Task: estimate the HSE06 with spin–orbit coupling result for Janus SnSeS [P3m1].
Answer: undoped Seebeck coefficient (900 K) -513 μV/K

Q: What does DFT (r2SCAN) give for Cu2Cr3TaS8 [R-3m]?
A: The formation energy is -0.97 eV per atom.

Task: estimate the DFT (r2SCAN) result for tetragonal Zr2Ni2InSb [I-42d].
Answer: largest longitudinal e 0.10 C/m², largest longitudinal d 0.7 pC/N, largest shear d 1.3 pC/N, size of hydrostatic d 0.0 pC/N, largest longitudinal g 3.0 mV m/N and largest thickness coupling k2 0.0 %

Task: estimate the r2SCAN+U result for tetragonal Pr2NiO4 [I4/mmm] (remark: has imaginary modes).
Answer: most imaginary phonon frequency -116 cm-1, highest phonon frequency 757 cm-1 and highest longitudinal phonon frequency at gamma 737 cm-1